First-principles data

We ran DFT (r2SCAN) on SnNi2Te (P-6m2, no. 187) and found that its elastic modulus c11 is 182 GPa, its elastic modulus c12 is 94.0 GPa, its elastic modulus c13 is 77.0 GPa, its elastic modulus c33 is 177 GPa and its elastic modulus c44 is 62.7 GPa.